DFT results

When O at the asymmetric 52.2° grain boundary (3 -4 0)/(2 -11 10) (Σ75) in fcc Ir (lowest arrangement found, 1.8 solute atoms per nm²) is calculated with PBEsol + Landauer transport (remark: the same calculation in r2SCAN missed its lab check on pure metals' clean boundaries; the solute changed the boundary's structure), the impurity-induced excess boundary resistance (resistance × area) is 0.064 fΩ m², the area-normalized resistance is 0.637 fΩ m², the average electron reflection coefficient, incident from the (3 -4 0) grain is 56.9 %, the average electron reflection coefficient, incident from the (2 -11 10) grain is 56.2 % and the ballistic Landauer conductance per unit area is 0.8883 ×10¹⁵ S/m².
We ran ωB97M-V/C-PCM//B3LYP-D4 on the aqueous cleavage of the Si-O bond of Si(OH)3-OSO2OH (a cluster model of SiO2 in sulfuric acid) by water (microsolvated by 3 additional waters, in pure water, associative channel) (remark: this method missed its lab check) and found that its complexation free energy at 25 °C (reactant complex minus separated reactants) is -21.7 kJ/mol, its activation free energy from the separated reactants to the first transition state (Si–O bond formation) at 25 °C is -4.1 kJ/mol, its ΔG(INT) vs. separated reactants (adduct, 25 °C) is -5.0 kJ/mol, its G$_{rel}$ of transition state 2 (H transfer and Si–O bond rupture, 25 °C, zero at the isolated reactants) is 12.0 kJ/mol and its Gibbs free energy change from the separated reactants to the product complex at 25 °C is -28.2 kJ/mol.